Calculated properties

Q: What does DFT-r2SCAN give for a neutral chromium vacancy in Cr<sub>2</sub>PdTe<sub>4</sub> (I4<sub>1</sub>/amd, tetragonal) (28-atom cell, chemical potentials of the pure elements)?
A: The defect formation energy is 2.24 eV.

Q: What does DFT-r2SCAN give for ZnCo<sub>2</sub>Y<sub>2</sub> (Immm, orthorhombic)?
A: The volume is 18.1 Å³/atom.